DFT (PBEsol) predicts that the (101) surface of CuAl6 (space group I4/mmm) (8.4 Å film) has a density of states within about 0.2 eV of the Fermi level of 0.403 states/eV per atom.
r2SCAN+SOC predicts that Ta2Ni3 (space group P4/nmm, No. 129) has a density of states within about 0.2 eV of the Fermi level of 0.435 states/eV per atom.
HSE06 hybrid DFT gives the (100) surface of CaLa2As2 (space group P4/mbm) (4.0 Å film) a density of states within about 0.2 eV of the Fermi level of 1.141 states/eV per atom.
r2SCAN meta-GGA gives a (110)-oriented surface of Co4PtAl5 (space group P4/mmm, No. 123) (4.0 Å thin film) a density of states within about 0.2 eV of the Fermi level of 0.543 states/eV per atom, a spin polarisation near the Fermi level of -20.57 % and a largest spin moment on one atom of 1.630 μB.